Co2 Ni1 (Pnma), double counting: fixed, kelvin: 600 by PBEsol+DMFT at 600 K with a fixed double counting, paramagnetic => energy gap from paramagnetic DMFT 0.0 eV, DMFT quasiparticle mass enhancement m*/m$_{b}$ 2.4, Sommerfeld coefficient γ per formula unit from DMFT 62.3 mJ/(mol K²), largest long-lived local moment along one axis in paramagnetic DMFT 0.9 μB, highest DMFT-calculated instantaneous local moment along the quantization axis 1.65 μB
Mn2 Si1 Ta1 Ti4 (I4/mcm), double counting: fixed, kelvin: 600 by PBEsol+DMFT at 600 K with a fixed double counting, paramagnetic => energy gap from paramagnetic DMFT 0.0 eV, DMFT quasiparticle mass enhancement m*/m$_{b}$ 1.6, Sommerfeld coefficient γ per formula unit from DMFT 36.2 mJ/(mol K²), largest long-lived local moment along one axis in paramagnetic DMFT 1.1 μB, highest DMFT-calculated instantaneous local moment along the quantization axis 2.41 μB
Co4 Na1 S4 (I4/m), double counting: fixed, kelvin: 600 by PBEsol+DMFT at 600 K with a fixed double counting, paramagnetic => energy gap from paramagnetic DMFT 0.0 eV, DMFT quasiparticle mass enhancement m*/m$_{b}$ 2.2, Sommerfeld coefficient γ per formula unit from DMFT 60.2 mJ/(mol K²), largest long-lived local moment along one axis in paramagnetic DMFT 0.8 μB, highest DMFT-calculated instantaneous local moment along the quantization axis 1.71 μB
Co1 K1 Ni1 Se2 (C222), double counting: fixed, kelvin: 600 by PBEsol+DMFT at 600 K with a fixed double counting, paramagnetic => energy gap from paramagnetic DMFT 0.0 eV, DMFT quasiparticle mass enhancement m*/m$_{b}$ 2.9, Sommerfeld coefficient γ per formula unit from DMFT 50.8 mJ/(mol K²), largest long-lived local moment along one axis in paramagnetic DMFT 1.5 μB, highest DMFT-calculated instantaneous local moment along the quantization axis 1.87 μB